Simulation summary

* B–Fe pair (neutral atoms, isolated), pair energy minus the sum of the isolated-atom energies, lowest state found: scalar-relativistic ωB97M-V (remark: not checked against measurements) pair interaction energy at an interatomic distance of 0.1 Å 9350.8 eV, pair interaction energy at an interatomic distance of 0.125 Å 6534.9 eV, pair interaction energy at an interatomic distance of 0.15 Å 4781.1 eV, pair interaction energy at an interatomic distance of 0.2 Å 2758.6 eV, pair interaction energy at an interatomic distance of 0.25 Å 1699.7 eV, pair interaction energy at an interatomic distance of 0.3 Å 1107.0 eV
* Au(111) with 3.4 F per nm² on its terrace, etch step *AuF2 + *F → AuF3(g) (the Au is an adatom, and takes F from the terrace), 1.16 nm² cell: rev-vdW-DF2//r²SCAN+rVV10 (remark: not checked against measurements; a higher saddle may lie on the way) ΔE‡ 0.77 eV, barrier for the reverse step, starting from the adsorbed products 0.21 eV, highest overall barrier between any state and a later state, with the desorption step counted 2.90 eV
* N–Co pair (neutral atoms, isolated), state: lowest found, ratio: interaction energy / unscreened nuclear repulsion energy: scalar-relativistic r²SCAN (remark: not checked against measurements; r2SCAN's free Co atom has a configuration that isn't the lowest in CCSD(T)) screening function at r = 1.2 Å 0.000873, screening function at r = 1.3 Å -0.000345, screening function at r = 1.4 Å -0.00119
* N_O in orthorhombic Hf₀.₅Zr₀.₅O₂ between TiN(111) electrodes with 5.6 extra O per nm², 6.3×10¹³ defects/cm² in orthorhombic Hf₀.₅Zr₀.₅O₂, on sites bonded to 2 Hf and 1 Zr, 6.3 Å from the electrode's outermost atomic layer at interface 1: LAK (remark: one site in one model; the defect moves or rebonds away from this site; not checked against measurements) defect formation energy at the electrode Fermi level, referenced to N₂ and O₂ molecules 2.35 eV
* [Mg(NH₂OH)(H₂O)₅]²⁺(aq) ⇌ [Mg(NH₂OH)(OH)(H₂O)₄]⁺(aq) + H⁺(aq), ligand, in any protonation state: hydroxylamine: LC-ωPBE-D3(BJ)/SMD//B3LYP-D4 with no outer waters and a literature proton hydration energy (remark: the same calculation in ωB97M-V/SMD missed its lab check; the method's mean absolute error on like measurements is 4.1 log units) acid dissociation exponent at 25 °C 9.3
* gas-phase reaction La(NEt2)3 + NH3 → La(NH2)(NEt2)2 + HNEt2: transition-state theory on PBE0-D3(BJ) (remark: not checked against measurements; the saddle lies below the separated products; the reactants first form a complex; the barrier from the reactants' complex may be much higher) log10(k_obs/s⁻¹) under pseudo-first-order conditions, 100 Pa co-reactant, 300 °C 6.3, log10(k_obs/s⁻¹) under pseudo-first-order conditions, 100 Pa co-reactant, 400 °C 5.8
* F in place of one Ru atom 3.0 Å below the Ru(10-10) surface: RPBE on rescaled rev-vdW-DF2 geometries (remark: the same calculation in rev-vdW-DF2 missed its lab check on pure metals) formation energy of substitutional F on the Ru site relative to HF(g) − 1/2 H₂(g) and Ru(s) 4.66 eV, segregation energy ΔE_seg referenced to a like site 4.6 Å beneath the surface (negative values favour this site) 0.02 eV
* gas-phase dissociative ionization e⁻ + InMe2(iPr) → InMe2 + iPr⁺ + 2 e⁻: r²SCAN-D4//ωB97X-D3(BJ) (remark: not checked against measurements) 0 K thermochemical limit for the reaction 9.38 eV